DFT results

[DFT (PBEsol)] Ba6NiAu [P-31c]: lowest zone-center optical phonon frequency (negative if imaginary) = 26.21 1/cm